Calculated properties

PBEsol ΔSCF on r2SCAN+rVV10 geometries predicts that a surface Hf atom (bonded to 5 O and F, and to F of the adsorbate; 3.2 Å below the adsorbate-free surface's top heavy atom) beside reacted ClF3 (split into ClF2 (on Hf) and F (on Hf)) on amorphous HfO2 with 6.7 F per nm² (coverage 0.84 per nm²) (remark: its lab check passed, but had no case like this; one small patch, and a learned potential made the glass; the surface is metastable, as it has a lower form; its calibration, in a metal, may not carry over; other products may be lower; less sure for a transition metal in a compound) has a core-level Hf 4f7/2 binding energy (from the vacuum level of the adsorbate-free surface, calibrated to one measured line) of 22.14 eV.